Computed values

* BiAg3Te4 (I4/mmm): r2SCAN+SOC enthalpy of formation -0.03 eV per atom
* fergusonite LuNbO4 (C2/c): HSE06 theoretical lowest direct band-gap energy E_dir 5.420 eV
* ThK2Cl4IBr (Cm): PET-OMat-S (machine-learned potential) (remark: without LO-TO splitting) ω_max(Γ) 281 cm^-1
* strontium stannate (R-3): PBEsol total (electronic + ionic) dielectric constant 11.2 [experiment: SrSnO3 (Pnma): static permittivity = 12 (ceramic)]
* AlInCu2S3Se (P1): LDA enthalpy of formation -0.69 eV per atom
* paraelectric barium aluminate, +1.5% [0001] uniaxial strain: PBEsol minimum optical phonon frequency ω_min at the Γ point (imaginary modes negative) 47.08 cm^-1
* SnThRb2S4 (P2/m): r2SCAN mean atomic volume 29.8 Å3/atom
* D0a Ni3Nb, [010] axis strained by +2%, remaining dimensions unchanged: PET-OMAD-S (machine-learned potential) E_strain 4.850 meV atom⁻¹, σ_uniaxial (tensile > 0) 6.420 GPa
* ScTi2Nb3Mo3Ga3 (Cmm2): HSE06 mean atomic volume 16.5 Å3/atom
* AlMg4 (I4/m): PET-MAD-S 1.6 (machine-learned potential) minimum optical phonon frequency ω_min at the Γ point (imaginary modes negative) 157.9 cm^-1
* rock-salt calcium oxide (Fm-3m), external pressure of 8 GPa: LDA total (electronic + ionic) dielectric constant 13.1 [experiment: CaO (NaCl type, Fm-3m) at ambient pressure: static permittivity = 11.8]
* LaCaSi4 (P6/mmm): HSE06 density of states N(E) averaged over approximately EF ± 0.2 eV 0.450 states/eV per atom
* CoMnSrP2 (I-4m2), same cell size and shape as SrMnIrP2: PBEsol theoretical band-gap energy 0.00 eV
* GaInCuKTe4 (I-4): PBEsol mean atomic volume 32.0 Å3/atom
* AgLa2 (I4/mmm): PBEsol mean atomic volume 28.1 Å3/atom
* RbCs3S2 (P-4m2), external pressure of 1.5 GPa: r2SCAN (remark: without LO-TO splitting) ω_max(Γ) 194 cm^-1
* InGa4PBi4 (R3m): PET-OMat-S (machine-learned potential) enthalpy of formation 0.05 eV per atom
* Pb2PtNi (P-3m1): r2SCAN theoretical density 13.55 g/cm³, avg. NN distance rNN 2.691 Å, cell parameter a 4.229 Å, lattice constant c 5.289 Å, avg. NN distance at the Pb site (6 neighbors) 2.778 Å
* Sn6AuNi5 (R-3), external pressure of 12 GPa: PBEsol mean atomic volume 16.3 Å3/atom
* RuRh3 (Pmmm): rSCAN (remark: doubtful) Fermi velocity averaged over the Fermi surface 4.554 10⁵ m/s
* HfZrSe2Te2 (C2/m): HSE06+D3(BJ) minimum optical phonon frequency ω_min at the Γ point (imaginary modes negative) 55.70 cm^-1
* Al2GaLa2Ge (P-6m2): HISS+SOC bulk modulus 77 GPa
* AlSr3PO3 (P63/mmc): r2SCAN+D4 minimum optical phonon frequency ω_min at the Γ point (imaginary modes negative) -135.8 cm^-1, average electronic part of the relative permittivity 4.951, directionally averaged long-wavelength refractive index 2.225
* Mo4Nb5Ta3 (I4/mmm): SevenNet-l3i5 (machine-learned potential) polycrystalline shear wave velocity 1.461 km s⁻¹, Debye temperature derived from elastic moduli 191.1 K
* Ag2AlAsS4 (P1): PET-MAD-S 1.6 (machine-learned potential) mean atomic volume 22.0 Å3/atom
* CuK4CsO2Se (P4/mmm), +0.75% [001] uniaxial strain: r2SCAN+D3(BJ)-ATM (remark: without LO-TO splitting) ω_max(Γ) 637 cm^-1
* Zr4SeS (C2/m): r2SCAN theoretical density 6.213 g/cm³, avg. NN distance rNN 2.695 Å, cell parameter a 24.96 Å, b-axis lattice constant 3.479 Å, lattice constant c 6.037 Å, conventional-cell β 103.9 deg
* AlGa3AsSb3 (Pmm2), biaxial ε∥ = -2.4%, (100) plane: r2SCAN cell parameter a 4.323 Å, b-axis lattice constant 8.328 Å, lattice constant c 5.862 Å, theoretical density 5.322 g/cm³, avg. NN distance rNN 2.529 Å, shortest Ga nearest-neighbour distance 2.448 Å
* LuAuO2 (P63/mmc): SevenNet-l3i5 (machine-learned potential) C44 11.52 GPa, Poisson's ratio νH in the Hill approximation 0.392
* C2F6O3 (P-1): r2SCAN+D3(BJ) cell parameter a 4.742 Å, b-axis lattice constant 7.378 Å, lattice constant c 7.863 Å, theoretical density 2.304 g/cm³, avg. NN distance rNN 1.346 Å, shortest O nearest-neighbour distance 1.390 Å
* AlLu (Pm-3m), +1.6% [001] uniaxial strain: r2SCAN+SOC theoretical band-gap energy 0.00 eV
* RhPdTi2La (Fmm2): optB88-vdW density of states N(E) averaged over approximately EF ± 0.4 eV 0.921 states/eV per atom